Computed values

Compound	System	Method	Remark	Result
LiNbO3-type lithium tantalate	Y incorporated on the Ta sublattice	HSE06	the host's gap is unsure	transition level above valence band (+4/+3) 0.46 eV; transition level below conduction band (+4/+3) 5.03 eV; transition level above valence band (+3/+2) 0.89 eV; transition level below conduction band (+3/+2) 4.60 eV; transition level above valence band (+2/-2) 1.33 eV; transition level below conduction band (+2/-2) 4.16 eV
gaseous HNC	name: hydrogen isocyanide	ωB97X-D3(BJ)	-	Hirshfeld charge on the C atom -0.06 e; Hirshfeld charge on the NH group 0.06 e